CoAl3 (R-3m); EAM (force field); bulk modulus: 79 GPa
ZrHfGe2O8 (I-4, no. 82); DFT-LDA; electron effective mass: 0.78 m_e
(10-11)-oriented ilmenite NaSbO3 surface (R-3, no. 148), 9.0 Å thick; DFT (PBE); mean distance to the nearest neighbour: 2.046 Å; distance between the film's outermost nuclei: 8.674 Å; shortest distance between two atoms: 1.867 Å
ScInGaAlO6 (R3); revPBE (remark: doubtful: it includes the strain energy of another functional's geometry); energy of mixing from In2GaAlO6 and Sc2GaAlO6 in the R3 structure: 1.790 meV/atom
MoTaSe4 (Cm, no. 8), 2D form, 1L; r²SCAN+D3(BJ); work function: 5.6 eV
Suzuki-type MgLi6Cl8, neutral missing Cl atom (5-fold site), periodic cell with 30 atoms; DFT (PBEsol); net spin moment of the cell: 1 μB; largest spin moment on one atom: 0.053 μB
(100)-oriented NbAlO4 surface (P2_1, no. 4), 14.6 Å thick; HSE06 hybrid DFT; calculated smallest direct gap: 4.026 eV
LaYO2I2 (Imma), sheet, 1 layer; HSE06@PBE; ionization potential: 6.9 eV
SnZrSe4 (P2/m, no. 10), 2D form, thickness of 2 layers; PBE+D3(BJ); cleavage energy: 0.4 J/m2
GeSi2C2Sn (P3m1, no. 156); DFT (PBEsol); volume: 15 Å³/atom
(110)-oriented Ge2N2O surface (Cmc2_1, no. 36), 19.7 Å thick; r2SCAN meta-GGA; electron affinity: 4.3 eV
Al2Ga3InAs2Sb4 (Cm, no. 8); revPBE (remark: doubtful: it includes the strain energy of another functional's geometry); energy of mixing from Ga2AlAsSb2 and In2AlAsSb2 in the Cm structure: 0.518 meV/atom